Formula  System  Functional  Remark  Result
RhCl adsorbed on Al/Rh-terminated RhAl(110) precovered with 4.0 Cl per nm²  1.01 nm² cell  r2SCAN+rVV10//rev-vdW-DF2  the same calculation in rev-vdW-DF2 missed its lab check on clean surfaces  E_f [reference phases: Rh(s), HCl(g), H2(g)] -0.02 eV; adsorption energy difference from the bare surface (positive if weaker) 0.23 eV
Al(CH3)2 adsorbed on Al/Ni-terminated NiAl(110) precovered with 3.0 Me-amd per nm²  1.64 nm² cell, Me-amd: N,N'-dimethylacetamidinate  rev-vdW-DF2  this method missed its lab check on clean surfaces  E_f [reference phases: Al(s), CH4(g), H2(g)] 0.64 eV